Computed values

C, 2D form by MS2 (remark: doubtful) -> electron work function 4.04 eV
Cd2 Hg2 S3 Se3 Zn2 in Pc, #7, periodic 2/2 multilayer by PBEsol -> E_f -0.47 eV atom⁻¹
In2GaP2Sb in P3m1 by PET-OMat-S (machine-learned potential) -> elastic stiffness constant C44 22.92 GPa
TiMoSiGe in P3m1, 3 + 3 superlattice by r2SCAN -> electronic DOS in a window of about ±0.4 eV centered on the Fermi energy 0.544 states/eV per atom
Fe1 Mg1 O8 S2 in Amm2, #38, periodic 2/2 multilayer by PBEsol+U -> magnetic moment 0.33 Bohr magnetons per atom
Ge1 O4 Si1 in F-43m, #216, periodic 1/1 multilayer by r2SCAN -> computed VBM–CBM gap 5.06 eV
Se1 Te1 W1, 2D form, bilayer, one layer rotated by 180°, Te directly above Se by optB88-vdW -> interlayer binding energy of the bilayer 0.274 J m⁻²
Cu6PdRhN2 in P4/mmm, 1 + 1 superlattice by BLYP -> E_f 0.15 eV atom⁻¹
TaMoSe4 in P-6m2 by LDA -> electronic DOS in a window of about ±0.4 eV centered on the Fermi energy 0.364 states/eV per atom
Ag1 Sn1 Y1 in P63mc, #186 by PET-MAD-S 1.6 (machine-learned potential) -> mean atomic volume 23.7 Å³/atom
Pb4TeSSe2 in P21/m, 2 + 2 superlattice by revPBE (remark: doubtful) -> orientationally averaged effective hole mass (harmonic average) 0.115 mₑ
half-Heusler MnCoSb in F-43m by r2SCAN (remark: doubtful: it includes the strain energy of another functional's geometry) -> E_f -0.18 eV atom⁻¹
Ba2Sr2TeSe3 in P4/mmm, 1 + 1 superlattice by PET-OMat-S (machine-learned potential) -> Θ_D (elastic) 216.4 K
Al1 Bi1 Ga1 Sb1 in P3m1, #156, periodic 1/1 multilayer by PET-OMat-S (machine-learned potential) -> shear modulus (VRH average) 23.44 GPa, Young's modulus (Voigt–Reuss–Hill average) 58.91 GPa, elastic stiffness constant C11 73.45 GPa, elastic stiffness constant C12 27.47 GPa, elastic stiffness constant C13 19.00 GPa, elastic stiffness constant C33 85.11 GPa
PdPtGeSi in Pm, 1 + 1 superlattice by MACE-MPA-0 (machine-learned potential) -> E_f -0.54 eV atom⁻¹
Ge1 Sb1 Sc1 Se4, 2D form, parallel bilayer, Se-on-Se stacking by PBE+D3(BJ) (remark: doubtful) -> electron work function 4.87 eV
InGaO2, sheet by PBE+D3(BJ) -> cell length a 3.252 Å, average nearest-neighbor distance 2.039 Å, thickness excluding van der Waals radii 4.240 Å
WSe2, sheet, two layers, parallel, Se over a hollow by r2SCAN (remark: doubtful) -> E_vac − E_CBM 3.64 eV
Ag1 Al1 S1 Se1 in P-4, #81, periodic 2/2 multilayer by PBEsol -> density 4.577 g/cm^3, average nearest-neighbor distance 2.375 Å, cell length a 5.764 Å, c lattice constant 10.74 Å, average distance from Se to its 4 nearest neighbors 2.498 Å, average distance from S to its 4 nearest neighbors 2.397 Å
Ge1 Sc2 Se2 Te2, 2D form, bilayer, parallel stacking, Se over Te by LDA (remark: doubtful) -> electron work function 5.25 eV
Ge4 Ni1 Pd1 Pt2 in Pm, #6, periodic 1/1 multilayer by optB88-vdW -> mean atomic volume 16.4 Å³/atom
S2 W1, 2D form, bilayer, parallel stacking, S above a hollow site by r2SCAN (remark: doubtful) -> ionization potential (IP) 5.48 eV
Pb4 Pd1 in Ccce, #68 by PW91 -> electronic DOS in a window of about ±0.4 eV centered on the Fermi energy 0.497 states/eV per atom
Hf1 Mg1 Zn4 in F-43m, #216, periodic 1/1 multilayer by vdW-DF2 (remark: doubtful: it includes the strain energy of another functional's geometry) -> E_f -0.09 eV atom⁻¹
Cd1 Cl1 H1 O1 in P63mc, #186 by PBE (remark: doubtful) -> orientationally averaged effective hole mass (harmonic average) 1.753 mₑ
Ga1 Se1, 2D form, bilayer, 180° twist, Se on top of Se by LDA -> E_vac − E_CBM 4.01 eV
ZrWSn2Se4S4 in C2/m, 1 + 1 superlattice by r2SCAN -> average distance from S to its 3 nearest neighbors 2.550 Å, average distance from Se to its 3 nearest neighbors 2.701 Å
Hg1 Se1 Te1 Zn1 in R3m, #160 by PBEsol -> mean atomic volume 28.3 Å³/atom
Hf1 O1 S1 Zr1 in P3m1, #156, periodic 1/1 multilayer by MACE-MPA-0+D3(BJ) (machine-learned potential) -> Γ-point frequency of the computational cell's topmost phonon branch 340.1 cm⁻¹
Ce2 I2 Te1, 2D form by LDA (VWN) -> electronic DOS in a window of about ±0.2 eV centered on the Fermi energy 3.403 states/eV per atom, spin polarization near E_F 83.20 %, largest atomic spin magnetic moment 1.010 μ_B
Cd2MnNiS4 in P3m1, 2 + 2 superlattice by AM05 -> magnetic moment 0.78 Bohr magnetons per atom
Ga1 S1 Sb1 Se2, 2D form, bilayer, one layer rotated by 180°, Se directly above Sb by r²SCAN+rVV10 (remark: doubtful: it includes the strain energy of another functional's geometry) -> interlayer binding energy of the bilayer 0.274 J m⁻²